DFT results

Pb4CdS5 in Immm, neutral Pb-on-S antisite (site 1 of 3), 30-atom cell
functional: DFT-LDA
calculated widest gap in the density of states around EF: 0.272 eV
calculated E_LUMO − E_HOMO: 0.000 eV